crystal; space group; method; E_form [eV/atom]; experiment
monoclinic AgMgSiTe₃; C2/m; r2SCAN+rVV10; -0.37; -
cubic Pr₃SbSe₃; I4₁32; r2SCAN+rVV10; -1.91; -
monoclinic BeGeSi₂₉N₄₀; Pm; r2SCAN; -1.22; -
Al17P18H3; Cm; r2SCAN; -0.64; -
cubic Y₆Nb₂₁C₂₆; Fm3̄m; r2SCAN; -0.58; -
tetragonal CaBe₂N₂; I4/mcm; r2SCAN; -1.27; -
monoclinic Na₂Ti₃O₇; P2₁/m; r2SCAN; -3.04; formation enthalpy = -850 kcal/mol (298 K)
WFePt2; P4/mmm; r2SCAN; -0.12; -
rhombohedral Th₁₃N₁₄; R3̄m; r2SCAN; -1.73; -
orthorhombic KPd₅Ge₃; Cmcm; r2SCAN; -0.45; -
trigonal RbTi₅N₆; P3̄m1; r2SCAN; -1.63; -
monoclinic ZrSn₂O₄; P2₁/c; HSE06; -2.21; -